DFT results

compound & space group & system & functional & result \\
\hline
Rh$_{2}$Ni$_{3}$Al$_{10}$ intermetallic & P4/mmm, #123 & +1.5% biaxial strain in the (001) plane & PET-OMat-S (machine-learned potential) & strain energy per atom 4.436 meV/atom; average in-plane normal stress (+ tensile, − compressive) 2.852 GPa \\
cesium scandium gold telluride (CsSc$_{3}$Au$_{2}$Te$_{6}$) & C2/m, #12 & -1.5% uniaxial strain along [010] & LDA & strain energy per atom 1.097 meV/atom; applied uniaxial stress (σ > 0 for tension) -0.733 GPa \\